amorphous indium-zinc oxide (1:1 In:Zn), In atom (with a share of the trapped electrons; neighbours O at 2.08, 2.18 and 2.22 Å; nearest metal Zn at 2.97 Å; 5.04 Å from the defect) at an O vacancy holding one H (charge -1; as H on metal; the missing O was bonded to 1 In and 2 Zn; nearest metals Zn at 1.7 Å, Zn at 1.9 Å, In at 2.1 Å, Zn at 3.3 Å and Zn at 3.5 Å)
functional: DFT-r2SCAN
remark: such values missed their lab check, which had only other elements; a learned potential made the glass; it may ionize in a larger cell; metals trap two of the electrons, and in HSE06 such forms are almost never as stable as charge +1; the sign means little, as η is near 1
¹¹⁵In quadrupole coupling C_Q (eQV_zz/h): 268 MHz
η (EFG): 0.96

amorphous In-Ga-Zn oxide (In:Ga:Zn = 4:1:1), In atom (bonded to 6 O at 2.06 to 2.48 Å), defect-free, quenched sample 6
functional: DFT-r2SCAN
remark: such values missed their lab check, which had only other elements; a learned potential made the glass; the sign means little, as η is near 1
¹¹⁵In quadrupole coupling C_Q (eQV_zz/h): -210 MHz
η (EFG): 0.96

amorphous In-Ga-Zn-O (In:Ga:Zn = 1:4:1), In atom (bonded to 5 O; 3.57 Å from the defect) at interstitial H (charge -1; as H on metal; nearest metals In at 1.8 Å, In at 3.0 Å, Ga at 3.1 Å, Ga at 3.2 Å and Ga at 3.2 Å)
functional: DFT-r2SCAN
remark: such values missed their lab check, which had only other elements; a learned potential made the glass; usually not the lowest form at this charge; includes a lasting rearrangement of the glass
¹¹⁵In quadrupole coupling C_Q (eQV_zz/h): 233 MHz
η (EFG): 0.70

amorphous In-Ga-Zn-O (In:Ga:Zn = 2:3:1), In atom (neighbours O at 2.07, 2.11, 2.27 and 2.38 Å; H at 1.78 Å; nearest metal Ga at 3.28 Å; 1.65 Å from the defect) at an O vacancy holding one H (charge -1; as H on metal; the missing O was bonded to 2 In and 1 Ga; nearest metals In at 1.6 Å, Ga at 2.4 Å, In at 2.4 Å, Ga at 2.8 Å and Zn at 3.1 Å)
functional: DFT-r2SCAN
remark: such values missed their lab check, which had only other elements; a learned potential made the glass; metals trap two of the electrons, and in HSE06 such forms are almost never as stable as charge +1
¹¹⁵In quadrupole coupling C_Q (eQV_zz/h): -446 MHz
η (EFG): 0.25

non-crystalline In2O3, In atom (bonded to 4 O; to 5 O without the defect; 2.43 Å from the defect) at an O vacancy (charge +2; the missing O was bonded to 3 In; nearest metals In at 2.3 Å, In at 2.4 Å, In at 3.3 Å, In at 3.4 Å and In at 4.0 Å)
functional: HSE06 on r2SCAN geometries
remark: such values missed their lab check, which had only other elements; a learned potential made the glass; includes a lasting rearrangement of the glass
¹¹⁵In quadrupole coupling C_Q (eQV_zz/h): 137 MHz

amorphous In-Ga oxide (In:Ga = 1:2), In atom (bonded to 6 O at 2.12 to 2.36 Å), defect-free, quenched sample 6
functional: HSE06 on r2SCAN geometries
remark: such values missed their lab check, which had only other elements; a learned potential made the glass
¹¹⁵In quadrupole coupling C_Q (eQV_zz/h): -156 MHz

amorphous In-Ga-Zn-O (In:Ga:Zn = 2:1:3), In atom (bonded to 6 O at 2.03 to 2.45 Å), defect-free quenched configuration #4
functional: HSE06 on r2SCAN geometries
remark: such values missed their lab check, which had only other elements; a learned potential made the glass
¹¹⁵In quadrupole coupling C_Q (eQV_zz/h): -347 MHz

amorphous In-Ga-Zn-O (In:Ga:Zn = 3:1:1), In atom (bonded to 5 O at 2.02 to 2.24 Å), defect-free quenched configuration #7
functional: HSE06 on r2SCAN geometries
remark: such values missed their lab check, which had only other elements; a learned potential made the glass
¹¹⁵In quadrupole coupling C_Q (eQV_zz/h): -364 MHz

amorphous indium-gallium oxide (2:1 In:Ga), In atom (neighbours O at 2.08, 2.09, 2.14 and 2.19 Å; H at 1.83 Å; nearest metal In at 3.29 Å; 1.83 Å from the defect) at two interstitial H from a split H2 (charge 0; as one H on metal and a hydroxyl; the metals nearest to either H are In at 1.8 Å, Ga at 2.6 Å, In at 2.7 Å, In at 2.7 Å and In at 2.8 Å)
functional: LAK on r2SCAN geometries
remark: such values missed their lab check, which had only other elements; a learned potential made the glass
¹¹⁵In quadrupole coupling C_Q (eQV_zz/h): 242 MHz
η (EFG): 0.44

amorphous indium-gallium oxide (1:5 In:Ga), In atom (bonded to 6 O at 2.11 to 2.23 Å), defect-free quenched configuration #3
functional: HSE06 on r2SCAN geometries
remark: such values missed their lab check, which had only other elements; a learned potential made the glass
¹¹⁵In quadrupole coupling C_Q (eQV_zz/h): -75 MHz

amorphous In-Ga-Zn-O (In:Ga:Zn = 4:2:3), In atom (bonded to 6 O; 3.56 Å from the defect) at an O vacancy holding one H (charge -1; as H on metal; the missing O was bonded to 1 In, 1 Ga and 2 Zn; nearest metals Zn at 1.6 Å, Ga at 1.7 Å, Zn at 2.0 Å, In at 2.6 Å and Zn at 3.2 Å)
functional: LAK on r2SCAN geometries
remark: such values missed their lab check, which had only other elements; a learned potential made the glass; it may ionize in a larger cell; metals trap two of the electrons, and in HSE06 such forms are almost never as stable as charge +1
¹¹⁵In quadrupole coupling C_Q (eQV_zz/h): -134 MHz

amorphous indium-gallium oxide (3:1 In:Ga), In atom (with a share of the trapped electrons; neighbours O at 2.15, 2.15, 2.20, 2.28 and 2.33 Å; nearest metal In at 2.96 Å; 3.13 Å from the defect) at interstitial H (charge -1; as a hydroxyl; nearest metals Ga at 2.4 Å, In at 2.6 Å, In at 2.7 Å, In at 2.8 Å and In at 2.9 Å)
functional: LAK on r2SCAN geometries
remark: such values missed their lab check, which had only other elements; a learned potential made the glass; metals trap two of the electrons, and in HSE06 such forms are almost never as stable as charge +1; includes a lasting rearrangement of the glass
¹¹⁵In quadrupole coupling C_Q (eQV_zz/h): -131 MHz
η (EFG): 0.14

amorphous In-Zn oxide (In:Zn = 1:2), In atom (bonded to 6 O; 3.57 Å from the defect) at an O vacancy holding two H (charge +2; as one H on metal and a hydroxyl; the missing O was bonded to 2 In and 2 Zn; nearest metals Zn at 1.9 Å, In at 2.4 Å, Zn at 2.7 Å, In at 2.7 Å and Zn at 3.1 Å)
functional: LAK on r2SCAN geometries
remark: such values missed their lab check, which had only other elements; a learned potential made the glass; the sign means little, as η is near 1
¹¹⁵In quadrupole coupling C_Q (eQV_zz/h): 161 MHz

amorphous indium-zinc oxide (2:1 In:Zn), In atom (bonded to 6 O at 2.12 to 2.34 Å), defect-free quenched configuration #7
functional: HSE06 on r2SCAN geometries
remark: such values missed their lab check, which had only other elements; a learned potential made the glass
¹¹⁵In quadrupole coupling C_Q (eQV_zz/h): 182 MHz

amorphous In-Ga-Zn-O (In:Ga:Zn = 3:2:1), In atom (bonded to 5 O and 1 H; to 6 O without the defect; 2.22 Å from the defect) at an O vacancy holding one H (charge +1; as H on metal; the missing O was bonded to 3 In and 1 Ga; nearest metals In at 2.1 Å, In at 2.3 Å, In at 2.3 Å, Ga at 2.4 Å and Ga at 3.7 Å)
functional: DFT-r2SCAN
remark: such values missed their lab check, which had only other elements; a learned potential made the glass
¹¹⁵In quadrupole coupling C_Q (eQV_zz/h): 217 MHz
η (EFG): 0.31

amorphous indium-zinc oxide (5:1 In:Zn), In atom (bonded to 5 O; 2.87 Å from the defect) at interstitial H (charge +1; as a hydroxyl; nearest metals In at 2.6 Å, In at 2.7 Å, In at 2.8 Å, In at 2.9 Å and In at 3.0 Å)
functional: HSE06 on r2SCAN geometries
remark: such values missed their lab check, which had only other elements; a learned potential made the glass
¹¹⁵In quadrupole coupling C_Q (eQV_zz/h): -257 MHz